Simulation summary

At the transition-state theory on rev-vdW-DF2//r²SCAN+rVV10 level, the reaction C4H11O3Si* + H2 → Si(nBu)(OH)3 + H* at a full inhibitor layer of butyltrihydroxysilane (bound by Si(nBu)(OH)3 → SiC4H11O3* + H*; 2.8 per nm²) on methylated a-SiO2 slab modeling SiOCH, bearing 2.8 Si-CH3 groups and 1.4 OH groups per nm² (1.45 nm² supercell, gas pressure 10 Pa) (remark: r2SCAN+rVV10 missed its lab check on layers' densities and losses; one patch of a glass that a learned potential made; the slab may have a lower form) shows an Arrhenius parameter Ea for the rate constant from the adsorbed state at 250 °C of 2.57 eV, a log10 of the rate constant from the adsorbed state in s⁻¹ at 250 °C of -14.8, a log10 kr (reverse reaction, kr in s⁻¹) at 250 °C of 1.5, an EA (Arrhenius) for volatile product desorption at 250 °C of 0.79 eV, a log10 of the desorption rate constant of the gaseous product in s⁻¹ at 250 °C of 11.0 and a log10 of the reaction probability at 250 °C of -27.1. At the transition-state theory on optB88-vdW//r²SCAN+rVV10 level, the reaction O-H* + HfCl4 → O-HfCl3* + HCl at a full inhibitor layer of 1,2,4-triazole (bound by triazole + OH* → C2H2N3* + H2O; 4.2 per nm²), less one molecule per cell, on amorphous HfO2 surface bearing 6.7 OH groups per nm² (1.19 nm² supercell, gas pressure 10 Pa) (remark: not checked against measurements; an unconfirmed saddle; one patch of a glass that a learned potential made; with estimated vibrations) shows an Arrhenius parameter Ea for the rate constant from the adsorbed state at 250 °C of 1.15 eV, a log10 of the rate constant from the adsorbed state in s⁻¹ at 250 °C of 2.1 and a log10 of the reaction probability at 250 °C of -2.0.